First-principles data

Task: estimate the r2SCAN+rVV10 result for an Ag interstitial defect in Zn<sub>4</sub>Te<sub>3</sub>Se (P-43m).
Answer: volume that one added Ag atom takes up 20.4 Å³ and change of the cell's net moment with one Ag atom added 0.00 μB

Task: estimate the r2SCAN result for the Zn<sub>2</sub>VO<sub>4</sub>(211) surface (Imma) (remark: may be polar).
Answer: surface energy 1.07 J/m²

Q: What does r2SCAN give for the (012) surface of Sc2SeS2 (Fddd)?
A: The surface energy is 0.63 J/m².

Task: estimate the r2SCAN result for InHf<sub>3</sub>N<sub>2</sub> (P6<sub>3</sub>/mmc).
Answer: bulk modulus 184 GPa

Q: What does r2SCAN give for interstitial P in Dy2FeN3 (Immm) (remark: may include the filling of a band)?
A: The binding energy of one added P atom is -4.18 eV.

Task: estimate the r2SCAN+rVV10 result for HfNb<sub>2</sub>C<sub>3</sub> (P-3m1).
Answer: bulk modulus 293 GPa

Task: estimate the r2SCAN result for the (01-18) surface of Y6Se3S2 (R-3m) (remark: perhaps lowered by a distortion).
Answer: surface energy 0.75 J/m²

Q: What does RPBE give for the Fe<sub>6</sub>CoAl(11-20) surface (R-3m) (slab: large)?
A: The adsorption energy of O by RPBE is -0.73 eV.

Q: What does r2SCAN give for CaMnC (P4/nmm)?
A: The formation energy is -0.10 eV per atom.

Task: estimate the r2SCAN result for a neutral vacancy on the Ga sublattice in Au<sub>2</sub>Ga<sub>2</sub>Sb (P6<sub>3</sub>/mmc) (μ_Ga at the Ga-rich limit).
Answer: formation energy 0.59 eV

Task: estimate the the study of a defect in DD-RSH-CAM (with r2SCAN+rVV10's lattice and size correction) result for S on I's site in Ba2AsS3I (Pnma).
Answer: defect's donor level by DD-RSH-CAM, below the conduction-band bottom 2.48 eV, defect's acceptor level by DD-RSH-CAM, above the valence-band top 1.64 eV and defect's deepest level by DD-RSH-CAM, from the nearer band edge 1.64 eV

Task: estimate the r2SCAN+rVV10 result for TiO2(B) (C2/m).
Answer: magnetic moment 0.00 μB per atom